r²SCAN gives orthorhombic GaAl2N3 [Cmc2_1, orthorhombic] a volume of 10.7 Å³/atom.

r²SCAN predicts that rhombohedral Ca2Ni15Sb2 [R-3m, rhombohedral] has a volume of 13.3 Å³/atom.

r2SCAN+U predicts that CsMnO2 [I-42d] has a volume of 18.9 Å³/atom.

r²SCAN gives CaRh2Sb2 [P4/nmm] a volume of 21.3 Å³/atom.